Calculated properties

A Cl atom (in Cl3Hf; bonded to Hf, and to Y of the surface; one of 2 alike) of reacted HfCl4 (split into Cl3Hf (on O and Y) and Cl (on Y)) on clean bixbyite Y₂O₃(111) surface (at a coverage of 0.52/nm²) was studied in r²SCAN+rVV10 (remark: other products may be lower), where its bonded Cl–Hf distance equals 2.56 Å, its adsorbate–surface Cl–Y bond length equals 2.83 Å and its height above the topmost non-hydrogen atom of the adsorbate-free surface equals 2.0 Å. Within r²SCAN+rVV10, a Cl atom (in Cl3Hf; bonded to Hf) of reacted HfCl4 (split into Cl3Hf (on Ga and O) and Cl (on Ga)) on bare β-Ga₂O₃ (010) surface (at a coverage of 0.73/nm²) (remark: the surface is metastable, as it has a lower form; other products may be lower) is found to have a bonded Cl–Hf distance of 2.36 Å and a height above the topmost non-hydrogen atom of the adsorbate-free surface of 3.8 Å.